Computed values

## Al2 Fe5 Ga1 [No. 139]
r2SCAN meta-GGA results
imaginary dielectric function ε2 (interband only) at 0.5 eV: 86
imaginary dielectric function ε2 (interband only) at 0.75 eV: 41
imaginary dielectric function ε2 (interband only) at 1 eV: 25
imaginary dielectric function ε2 (interband only) at 1.25 eV: 18
imaginary dielectric function ε2 (interband only) at 1.5 eV: 16
imaginary dielectric function ε2 (interband only) at 2 eV: 15

## Au2 Ga1 Sn1 Sr1 [No. 119]
r2SCAN meta-GGA results
imaginary dielectric function ε2 (interband only) at 0.5 eV: 56
imaginary dielectric function ε2 (interband only) at 0.75 eV: 30
imaginary dielectric function ε2 (interband only) at 1 eV: 22
imaginary dielectric function ε2 (interband only) at 1.25 eV: 27
imaginary dielectric function ε2 (interband only) at 1.5 eV: 27
imaginary dielectric function ε2 (interband only) at 2 eV: 12

## La3 Sc1 Si2 [No. 71]
r2SCAN meta-GGA results
imaginary dielectric function ε2 (interband only) at 0.5 eV: 42
imaginary dielectric function ε2 (interband only) at 0.75 eV: 32
imaginary dielectric function ε2 (interband only) at 1 eV: 25
imaginary dielectric function ε2 (interband only) at 1.25 eV: 22
imaginary dielectric function ε2 (interband only) at 1.5 eV: 21
imaginary dielectric function ε2 (interband only) at 2 eV: 18

## Nb3 Si2 Ti3 [No. 155]
r2SCAN meta-GGA results
imaginary dielectric function ε2 (interband only) at 3 eV: 19
imaginary dielectric function ε2 (interband only) at 5 eV: 8.6